{"formula": "amorphous SiO2 surface with an OH density of 4.1 nm⁻²", "case": "reaction [C2H3O2]* + Ru(acac)3 → acac* + [C2H3O2]Ru(acac)2 (Ru(acac)3 = tris(acetylacetonato)ruthenium) at a full inhibitor layer of acetic acid (bound by AcOH + OH* → C2H3O2* + H2O; 3.4 per nm²), lateral cell area 1.45 nm², under 10 Pa of gas", "xc": "transition-state theory on r2SCAN+rVV10", "remark": "not checked against measurements; crowded by its periodic images; from a constrained structure, not a true saddle; one patch of a glass that a learned potential made; the slab has a lower form; with estimated vibrations", "log10(A / s⁻¹) for the reaction from the adsorbed state at 250 °C": 10.5, "log10(k/s⁻¹) from the adsorbed state at 250 °C": -12.6}